## slab model of the antipolar orthorhombic Pbca Hf0.5Zr0.5O2 (100) surface (free-standing, 6 cation layers), orientation given in the axes of a 10.0 × 5.2 × 5.1 Å cell, Hf planes alternating with Zr planes, 1 HCl per surface, in-plane cell area 27 Å²
one-shot HSE06 on r2SCAN+rVV10 orbitals and geometries results
remark: not checked against measurements
E_surf (mean of both faces, relative to the crystal and free HCl at 0 K): 0.7 J m⁻²
energy above the monoclinic bulk (space group P21/c), with HCl referenced to the free molecule at 0 K: 254.4 meV per cation
relative energy of the parent bulk polymorph, referenced to bulk monoclinic P21/c: 54.8 meV per cation

## amorphous In-Ga-O with In:Ga = 1:2, In atom (with a share of the trapped electrons; neighbours O at 2.15, 2.21, 2.22 and 2.33 Å; nearest metal Ga at 2.58 Å; 1.54 Å from the defect) at an O vacancy with one H 3.6 Å away (charge -1; as H on metal; the missing O was bonded to 1 In and 2 Ga; the metals nearest to the vacant site are In at 1.5 Å, Ga at 1.7 Å, In at 2.5 Å, Ga at 3.0 Å and Ga at 3.3 Å)
HSE06 ΔSCF on r2SCAN geometries results
remark: not checked against measurements; a learned potential made the glass; metals trap two of the electrons, and in HSE06 such forms are almost never as stable as charge +1; without the cell's charged background, about 0.2 eV higher per unit of positive charge
In 3d BE shift vs. mean In BE of the defect-free film: -0.37 eV

## alpha-alumina, substitutional C impurity at the Al site, net spin moment: 1 μB for charge -2, 2 μB for charge -3
DD-r2SCAN results
remark: one charge is never the lowest (negative U); the spin is unsure; such barriers missed their lab check, and real ones can be far lower
electron capture barrier E_b (classical, CCD, initial charge state q = -2): 0.47 eV
E_b (Marcus), electron capture, q = -2: 0.27 eV

## Si vacancy containing 2 H atoms close to the interface between HfO2 and the underlying Si(001), 3.1 Å inside the Si from interface 1, where its top (001) surface meets HfO2
HISS results
remark: one site in one model; not checked against measurements
energy released on binding 2 free H atoms at constant charge -1: 6.21 eV
energy released on binding 2 free H atoms at constant charge -2: 5.82 eV
binding energy of 2 H atoms with respect to free atoms, positive for bound, Fermi level at the Si conduction-band edge: 6.15 eV

## ZB gallium arsenide, missing As atom neighboring a substitutional O impurity at the As site, net spin moment: 0 μB for charge 0, 1 μB for charge -1
HSE results
remark: one charge is never the lowest (negative U); the same atoms are lower as another defect; from an extrapolated curve; such barriers missed their lab check, and real ones can be far lower
classical hole capture barrier at charge -1 from the configuration coordinate diagram: 0.60 eV

## amorphous mixed oxide of indium, gallium and zinc in the atomic proportions 2:1:2, O atom (bonded to 2 In and 2 Zn; 3.29 Å from the defect) at an O vacancy holding two H (charge +2; as one H on metal and a hydroxyl; the missing O was bonded to 2 In and 1 Zn; nearest metals In at 1.8 Å, Zn at 2.5 Å, Zn at 2.7 Å, In at 2.8 Å and Zn at 3.2 Å)
r²SCAN results
remark: such values missed their lab check; a learned potential made the glass; the structure isn't a minimum in HSE06; includes a lasting rearrangement of the glass; the sign means little, as η is near 1
¹⁷O C_Q: 2.82 MHz
asymmetry η_Q of the quadrupole coupling tensor: 0.99

## zinc-blende indium phosphide [F-43m, #216], P antisite on the In site, net magnetization 1 μB (q = +1), 0 μB (q = 0), metastable geometry for q = 0
HSE results
remark: such values missed their lab check
emission FWHM at 0 K for hole capture in charge state 0: 0.14 eV

## cubic ruthenium monosilicide (RuSi) [Pm-3m, #221], [111] compression with full transverse and shear relaxation
RPBE results
remark: past the first instability in r2SCAN
compressive true stress σ_true at 12% compressive strain: 66.3 GPa
compressive true stress σ_true at 14% compressive strain: 89.8 GPa
compressive true stress σ_true at 16% compressive strain: 117.9 GPa
compressive true stress σ_true at 18% compressive strain: 150.8 GPa
compressive true stress σ_true at 20% compressive strain: 188.6 GPa
compressive true stress σ_true at 22% compressive strain: 230.3 GPa

## an O vacancy holding one H in amorphous In-Y oxide (In:Y = 5:1), mean over sites, Fermi level at the conduction band minimum, against ½O2 and ½H2
r²SCAN results
remark: a learned potential made the glass; not checked against measurements
defect formation energy E^f[X^q] for q = +1: 3.26 eV

## Ru(cyclo-C(CHCH3)CHCHCHCHCH)* → Ru* + cyclo-C(CHCH3)CHCHCHCHCH* on Ru(0001)
harmonic transition-state theory on rev-vdW-DF2 results
remark: this method missed its lab check on barriers; an adsorbate's ring lies on the surface, and has nearly left its metal
log₁₀ of the forward rate constant k_f (s⁻¹) at 200 °C: 8.7
log₁₀ of the forward rate constant k_f (s⁻¹) at 300 °C: 9.3
log₁₀ of the forward rate constant k_f (s⁻¹) at 400 °C: 9.8

## SiH2Cl2 adsorbed on Si-terminated CoSi2(111) precovered with 3.4 acac per nm², 1.49 nm² cell, acac: acetylacetonate
rev-vdW-DF2 results
remark: this method missed its lab check on clean surfaces; the surface itself rearranges; the layer rearranges into a lower form than its reference; an adsorbed state may be short-lived; the layer has a lower arrangement that the search missed
ΔE_ads (negative for stable adsorption): -0.24 eV

## amorphous mixed oxide of indium, gallium and zinc in the atomic proportions 1:4:1, O atom (neighbours Ga at 1.84 Å (which has 4 O), Ga at 1.87 Å (4 O), Ga at 1.88 Å (4 O); 2.55 Å from the defect) at an O vacancy (charge 0; the missing O was bonded to 3 Ga; nearest metals Ga at 1.4 Å, Ga at 1.7 Å, Ga at 2.4 Å, Ga at 3.5 Å and In at 3.6 Å)
HSE06 on r2SCAN geometries results
remark: such values missed their lab check; a learned potential made the glass
¹⁷O C_Q: 5.71 MHz
asymmetry η_Q of the quadrupole coupling tensor: 0.28

## a Ge dangling bond (backed by three Ge) near the interface of HfO2 on Ge(001), 0.7 Å into the Ge from interface 2, the lower (001) face of Ge against HfO2, total charge +1, reaction: Ge-H → bare Ge + H in a nearby bond
HSE results
remark: one path at one site in one model; an end point may not be fully relaxed; the path dips below its end; a carrier stays in the bands, so the reacting atoms have another charge; not checked against measurements
reverse reaction barrier: 0.34 eV
energy difference between final and initial states, E_f − E_i: 1.33 eV

## Rh(CH2CHCHCH2)Cp adsorbed on Rh(100)
RPBE//rev-vdW-DF2 results
remark: the same calculation in rev-vdW-DF2 missed its lab check; an adsorbate's ring lies on the surface, and has nearly left its metal
formation energy (against Rh(CH2CHCHCH2)Cp(g)): -1.25 eV
reaction energy of formation from solid rhodium, gaseous CH4 and gaseous H2: 10.53 eV

## gas-phase reaction of CoCl2 with CH3OH giving the oxidative-addition product CoH(CH3O)Cl2
ωB97X-D3(BJ) results
remark: a species has a lower, rearranged form; a species is a high-lying doublet, not what would really form
reaction entropy change ΔS at 298 K and a pressure of 1 bar: -141.2 J/(mol K)
vibrational zero-point term in Δ_rH: -4.2 kJ mol⁻¹

## ZrO2(-111) (monoclinic, hydroxylated, 4.5 bridging OH/nm²), band of the bend of OH bonded to two Zr (the higher in wavenumber of 2 such; one mode per cell) at the reacting site before the step O-HfCl3* + H2O → O-HfCl2(OH)* + HCl (earlier: HfCl4 binds at O-H and loses Cl as HCl), cell area 1.3 nm²
rev-vdW-DF2 results
remark: not checked against measurements
out-of-plane IR intensity per cell: 0.2 km/mol

## the reaction tmeda* → CH3N(CH2)CH2CH2N(CH3)CH3* + H* on Al-terminated NiAl(100), tmeda: tetramethylethylenediamine
harmonic transition-state theory on r2SCAN+rVV10//rev-vdW-DF2 results
remark: the same calculation in rev-vdW-DF2 missed its lab check on barriers
log₁₀ of the forward rate constant k_f (s⁻¹) at 200 °C: 1.6
log₁₀ of the forward rate constant k_f (s⁻¹) at 300 °C: 3.5
log₁₀ of the forward rate constant k_f (s⁻¹) at 400 °C: 5.0
log10 of the reverse rate constant in s⁻¹ at 300 °C, per site at unit coverages: -3.8
reactive sticking coefficient at 300 °C (log10): -0.3

## α-gallium oxide [R-3c, #167], Cu at an interstitial site, defect charge +1, concentration 1e20 cm⁻³, carrier-phonon scattering not included
r2SCAN + T-matrix and Boltzmann transport results
remark: this method missed its lab check on dopants that give free carriers; the defect's scattering is probably a little low; rough, as an atom is too loosely held to be harmonic
average inverse relaxation time for phonon-defect scattering at 1.5 THz: 4.2 ns⁻¹
average inverse relaxation time for phonon-defect scattering at 2 THz: 15 ns⁻¹
average inverse relaxation time for phonon-defect scattering at 3 THz: 100 ns⁻¹
average inverse relaxation time for phonon-defect scattering at 4 THz: 89 ns⁻¹
average inverse relaxation time for phonon-defect scattering at 6 THz: 86 ns⁻¹
average inverse relaxation time for phonon-defect scattering at 8 THz: 130 ns⁻¹

## α-cristobalite SiO2(101) with 4.9 single silanols per nm², C atom (in C2H6O2Sb; bonded to 3 H and C) of the adsorbed product of the step O-Sb(OEt)2* + H2O → O-Sb(OH)(OEt)* + EtOH (earlier: Sb(OEt)3 binds at O-H and loses OEt as EtOH), coverage 0.61 per nm²
r2SCAN on r2SCAN+rVV10 geometries results
remark: the product may have lower forms; less sure, as electrons probably drifted into a level that the hole pulls down
Bader charge of C with the core hole (hole charge included): -1.11 e
number of electrons gained by the adsorbate on core-hole formation from Bader analysis, which overestimates the charge transfer: 0.07

## atomic H on the N-terminated ε-TaN(10-11) surface, most favorable site, 1.2 H atoms nm⁻²
rev-vdW-DF2 results
remark: this method missed its lab check on pure metals
energy change per hydrogen atom adsorbed from H2 gas (negative if energy is released): -0.96 eV

## wurtzite GaN [P63mc], S on N's site next to a vacancy of Ga, net spin 3 μB at charge +1 and 2 μB at charge 0, in a metastable form at charge 0
DD-r2SCAN results
remark: the spin is unsure
ΔQ (+1/0): 1.75 amu^½ Å
peak atomic displacement for the +1/0 charge-state pair: 0.11 Å

## GaAlSb2 [P-4m2], Ca on Ga's site, an ordered alloy
r2SCAN+rVV10 with HSE06 band edges results
remark: this method missed its lab check
most positive stable charge: 0.00 e
lowest value of q among the stable charge states: -1 e

## amorphous Ga-Zn-O with Ga:Zn = 5:1, Ga atom (bonded to 4 O; 3.01 Å from the defect) at an O vacancy holding two H (charge 0; as two H on metals; the missing O was bonded to 3 Ga; nearest metals Ga at 1.7 Å, Ga at 1.9 Å, Ga at 2.1 Å, Zn at 2.9 Å and Ga at 3.0 Å)
LAK on r2SCAN geometries results
remark: such values missed their lab check; a learned potential made the glass
⁷¹Ga QCC (C_Q): 17.1 MHz

## the gas-phase ligand exchange CrO2Cl2 + AlH(CH3)2 → CrH(O)2Cl + Al(CH3)2Cl
PBE0-D3(BJ) on a saddle from the learned potential OrbMol-v2 results
remark: not checked against measurements; DFT didn't confirm this saddle
electronic energy of the transition state for step 2 of 2 on the singlet pathway relative to the separated reactants: -101.9 kJ mol⁻¹

## HF2⁻ attack on an Al(OH)2(H2O)-NHAl(OH)2(H2O) cluster representing AlN with Al–N bond rupture in aqueous medium, 3 additional explicit waters, etchant concentration 1 mol/L, via initial coordination of the entering group to the metal
r2SCAN-D4/SMD//B3LYP-D4 results
remark: this method missed its lab check; includes the metal's uptake of water; the metal may hold too few waters; forms with a further bridge, which can be much lower, were left out
Gibbs free energy of the product complex relative to the separated reactants at 25 °C: -120.9 kJ mol⁻¹

## hydroxylated m-HfO2(-111) surface with terminal OH, bridging OH and H2O coverages of 2.3, 2.3 and 2.3 nm⁻², C atom (in C8H25N4Sn; bonded to 3 H and N; C-N 1.47 Å; one of 2 alike) of reacted Sn(NMe2)4 (turned into C8H25N4Sn (with H from the slab, on Hf and O)), θ = 0.76 nm⁻²
r2SCAN ΔSCF on r2SCAN+rVV10 geometries results
remark: not checked against measurements; other products may be lower
C 1s core-level shift (CLS) referenced to C with 3 H and one N as bonded neighbors in the isolated Sn(NMe2)4 molecule: -0.14 eV
initial-state term of the carbon 1s core-level shift (CLS), taking carbon bonded to 3 H and N in an isolated Sn[N(CH₃)₂]₄ molecule as zero: 0.82 eV
core-hole screening contribution to the carbon 1s shift relative to C bonded to 3 H and N in gaseous Sn(NMe2)4: -0.96 eV

## the intermediate in the aqueous cleavage of the Sc-O bond of ScCl2(H2O)-OSc(OH)2(H2O) (a cluster model of Sc2O3) by HF with H3O⁺, 3 further explicit waters, etchant at 1 mol/L, its parts already together, a path on which the metal first binds the new group; at this point: with the bond whole and a new group other than water on the metal
ωB97M-V/SMD//B3LYP-D4 results
Wiberg bond index (WBI) for the Sc-O bond to the departing group: 0.42
IAO charge on the central Sc atom: 1.20 e
leaving-oxygen IAO charge: -0.82 e
bond order (Wiberg) of the new Sc–F linkage: 0.58

## rutile germanium dioxide [P42/mnm, #136], substitutional Au impurity at the Ge site, net spin moment: 1 μB for charge 0, 2 μB for charge -1
DD-r2SCAN results
remark: such values missed their lab check
reorganization energy in charge state 0, from the optimized geometry of charge state -1: 1.17 eV
S_HR in charge state 0, from the geometry of charge state -1: 16
ħΩ (charge 0, 0/-1 configuration coordinate): 70 meV
reorganization energy in charge state -1, from the optimized geometry of charge state 0: 1.27 eV
S_HR in charge state -1, from the geometry of charge state 0: 18
ħΩ (charge -1, 0/-1 configuration coordinate): 67 meV

## excess hydrogen atom in a-Cu60Zr40, in one cell, at the highest saddle of the easiest endless path, with nearby atoms Cu 1.62, Zr 1.97, Zr 1.98, Zr 2.46 Å away
r²SCAN results
remark: a learned potential made the glass
H imaginary frequency, lowest of 3 modes, frozen-host approximation: 671 1/cm
partial-Hessian vibrational frequency (only the H atom displaced, middle of three modes): 1375 1/cm
vibrational frequency ν_max of H (highest of 3 modes, fixed host): 1586 1/cm

## bixbyite indium oxide [Ia-3, #206], substitutional Br impurity at the O site, charge +2, spin 1/2, about C1 symmetry, nucleus: In with 6 O at 2.08 to 2.30 Å, 2.3 Å from the atom with the most spin
DD-PBE0 on HSE06 geometries results
remark: the isotropic part lacks core polarization
A_iso(¹¹⁵In): -212 MHz
axial component of the ¹¹⁵In hyperfine tensor, (A∥ − a_iso)/2: 6.48 MHz

## amorphous In-Ga-Zn oxide (In:Ga:Zn = 3:1:1), O atom (bonded to 1 In and 2 Ga; 3.55 Å from the defect) at an O vacancy (charge +2; the missing O was bonded to 1 In and 2 Ga; nearest metals Ga at 2.1 Å, Ga at 2.2 Å, In at 2.8 Å, In at 3.4 Å and In at 3.5 Å)
r²SCAN results
remark: not checked against measurements; a learned potential made the glass; without the cell's charged background, about 0.2 eV higher per unit of positive charge; with the core hole its sign may differ
initial-state O 1s binding energy relative to the average for oxygen in the defect-free film: 0.38 eV
initial-state O 1s core-level binding energy shift relative to the same atom in the defect-free structure: 0.12 eV

## 4H-SiC:N (P63mc, 0.781% of Si sites, [N] = 3.8×10²⁰ cm⁻³), periodic array of neutral dopants, site beside 4 C (quasi-cubic), at the undoped r2SCAN lattice, third-lowest competing form, site symmetry 3m
r²SCAN results
remark: not checked against measurements
energy relative to the preferred form with site symmetry m: 0.46 eV
⟨d_NN⟩ around N: 1.772 Å
smallest interatomic separation between N and its nearest neighbors (NN): 1.695 Å
longest bond distance from N to its first coordination shell: 1.797 Å
distance of N from the ideal lattice position: 0.04 Å
magnetic moment per dopant atom: 0.79 μB